PdTiF6 [R-3] was studied in r²SCAN, where its magnetization M equals 0.00 μ_B/atom.

Within r²SCAN+rVV10, Ba$_{2}$Sr$_{3}$Bi$_{3}$ [P6$_{3}$/mcm] is found to have a magnetization M of 0.11 μ_B/atom.

Within r²SCAN, Y₄AuTe [Pnma] is found to have a magnetization M of 0.16 μ_B/atom.

FrReCl6 [C2/c] was studied in r²SCAN+rVV10, where its magnetization M equals 0.25 μ_B/atom.